Q: What does HSE06 give for vacant O site near the boundary between Al2O3 and In0.5Ga0.5As(110) (4.2 Å into the amorphous Al2O3 from interface 2, the lower (110) face of In0.5Ga0.5As against Al2O3, at a site bonded to 3 Al) (remark: one site in one model; includes a wider rearrangement of the stack; a lower structure may be missing; this method missed its lab check)?
A: The effective U for charge state +1 is -0.46 eV.

Task: estimate the TASK result for an O vacancy near the interface of orthorhombic HfO2(100) on amorphous Al2O3 (0.1 Å into the orthorhombic HfO2 from interface 2, at a site bonded to 1 Al + 2 Hf) (remark: one site in one model; includes a wider rearrangement of the stack; the same calculation in HSE06 missed its lab check).
Answer: effective U for charge state -1 -0.08 eV

Task: estimate the HISS result for gallium vacancy in the vicinity of the interface between a pseudomorphic Al0.5Ga0.5N layer and GaN(0001) (6.2 Å into GaN from interface 1, Ga-face GaN (0001) / Al0.5Ga0.5N, 4-fold N coordination) (remark: one site in one model; a broken-symmetry spin state; the same calculation in HSE06 missed its lab check).
Answer: effective U for charge state 0 0.54 eV

Task: estimate the TASK result for V_O near the orthorhombic Hf0.5Zr0.5O2(100)/amorphous Al2O3 interface (within a-Al2O3, 2.9 Å beyond interface 2, first shell of 3 Al) (remark: one site in one model; a lower structure may be missing; the same calculation in HSE06 missed its lab check).
Answer: effective U for charge state +1 -2.00 eV

Q: What does r2SCAN give for V_Ga near the HfO2/GaN(0001) interface (3.5 Å into GaN from interface 1, Ga-face GaN (0001) / HfO2, 4-fold N coordination) (remark: one site in one model; the defect moves or rebonds away from this site; includes a wider rearrangement of the stack; not converged with the cell's size; an unsure charge correction; the same calculation in HSE06 missed its lab check)?
A: The effective U for charge state +3 is 0.99 eV.

Task: estimate the HSE06 result for Nb on Hf's site near the interface of monoclinic HfO2(001) on amorphous SiO2 (m-HfO2, 1.0 Å from interface 2, 7×O coordination) (remark: one site in one model; this method missed its lab check).
Answer: effective U for charge state 0 0.99 eV

Q: What does HSE06 give for an O vacancy near the interface of HfO2 on Ga-terminated GaAs(001) (3.5 Å into the amorphous HfO2 from interface 2, the lower cation-terminated (001) face of GaAs against HfO2, at a site bonded to 2 Hf) (remark: one site in one model; includes a wider rearrangement of the stack; the defect moves or rebonds away from this site; a lower structure may be missing; this method missed its lab check)?
A: The effective U for charge state +1 is -0.50 eV.

Q: What does HSE06 give for N_O near the a-Al2O3/a-InGa3Zn2O8 interface (0.2 Å deep in the a-InGa3Zn2O8 layer measured from interface 1, bonded to 1 Al, 1 Ga and 1 Zn) (remark: one site in one model; includes a wider rearrangement of the stack; not converged with the cell's size; this method missed its lab check)?
A: The effective U for charge state +1 is -0.26 eV.

Task: estimate the TASK result for substitutional B at the C site near the interface between SiO2 and the polar faces of 4H-SiC (in 4H-SiC, 1.3 Å from Si-face SiO2/4H-SiC(0001) interface 1, site coordinated by 4 Si) (remark: one site in one model; includes a wider rearrangement of the stack; the same calculation in HSE06 missed its lab check).
Answer: effective U for charge state 0 2.18 eV

Task: estimate the r2SCAN result for a Si vacancy near the interface of Si2N2O on Si(001) (3.5 Å into the Si from interface 2, at a site bonded to 4 Si) (remark: one site in one model; a nearby site is lower; a lower state of another sort isn't counted; includes a wider rearrangement of the stack; the carrier is trapped on other atoms nearby; its rebonding leaves an atom further out short of a bond; not converged with the cell's size; the same calculation in HSE06 missed its lab check).
Answer: effective U for charge state 0 0.14 eV

Task: estimate the HISS result for a Si vacancy near the interface of Si3N4 on Si(001) (2.5 Å into the Si from interface 1, at a site bonded to 4 Si) (remark: one site in one model; includes a wider rearrangement of the stack; the carrier is trapped on other atoms nearby; its rebonding leaves an atom further out short of a bond; not converged with the cell's size; the same calculation in HSE06 missed its lab check).
Answer: effective U for charge state 0 0.15 eV and effective U for charge state -1 0.49 eV

Task: estimate the HSE06 result for a Si vacancy near the interface of HfO2/SiO2 on Si(110) (0.6 Å into the Si from interface 4, the lower (110) face of Si against SiO2, at a site bonded to 1 O + 3 Si) (remark: one site in one model; the defect moves or rebonds away from this site; includes a wider rearrangement of the stack; not converged with the cell's size; this method missed its lab check).
Answer: effective U for charge state +1 -0.70 eV, effective U for charge state 0 2.24 eV and effective U for charge state -1 -0.72 eV

Task: estimate the r2SCAN result for a Si vacancy near the SiO2 interface with fully relaxed (001)-oriented Si0.75Ge0.25 (1.2 Å into the Si0.75Ge0.25 from interface 1, at a site bonded to 1 Ge + 1 O + 2 Si) (remark: one site in one model; includes a wider rearrangement of the stack; its rebonding leaves an atom further out short of a bond; not converged with the cell's size; the same calculation in HSE06 missed its lab check).
Answer: effective U for charge state -1 0.20 eV

Task: estimate the HSE06 result for N_O near the a-SiO2/a-InGaZnO4 interface (distance to interface 1 = 1.3 Å, in a-InGaZnO4, nearest neighbors 1 × Ga, 2 × In) (remark: one site in one model; includes a wider rearrangement of the stack; a lower state of another sort isn't counted; not converged with the cell's size; an unsure charge correction; this method missed its lab check).
Answer: effective U for charge state +4 0.68 eV

Task: estimate the HISS result for interstitial O near the interface of amorphous Al2O3 on amorphous SiO2 (0.9 Å into the amorphous Al2O3 from interface 2, bonded to 4 Al at charge +2, bonded to 4 Al at charge -2) (remark: one site in one model; the defect moves or rebonds away from this site; not converged with the cell's size; an unsure charge correction; the same calculation in HSE06 missed its lab check).
Answer: effective U for charge state +1 -0.57 eV

Q: What does TASK give for interstitial O near the a-HfO2/a-InGaZnO4 interface (6.1 Å into the amorphous InGaZnO4 from interface 1, bonded to 1 In + 1 O + 1 Zn at charge 0, bonded to 3 Ga + 1 In at charge -2) (remark: one site in one model; the same calculation in HSE06 missed its lab check)?
A: The effective U for charge state -1 is -1.42 eV.